MgCd6Se6Te in R3m | PBEsol | harmonic mean of the directional hole effective masses 0.317 m_e | Voigt–Reuss–Hill shear modulus 14.86 GPa | Hill-averaged Young's modulus 40.51 GPa | elastic modulus C$_{11}$ 73.85 GPa | elastic modulus C$_{12}$ 39.05 GPa